DFT results

- bare Ir(111), surface Ir atom (bonded to 9 Ir, and to N and Si of the adsorbate; level with the adsorbate-free surface's top heavy atom) beside reacted trisilylamine (split into H3NSi3 (on Ir) and 6 × H (on Ir)), coverage 0.98 per nm²: r2SCAN ΔSCF on r2SCAN+rVV10 geometries (remark: its lab check passed, but had no case like this; other products may be lower) Ir 4f7/2 binding energy (referenced to the Fermi level, calibrated to one measured line) 60.81 eV, EB(Ir 4f7/2) − EB(substrate Ir 4f7/2) 0.00 eV, initial-state contribution to the Ir 4f7/2 core-level shift relative to the substrate peak -0.12 eV, Ir 4f7/2 core-level shift from the substrate line (final-state part only) 0.12 eV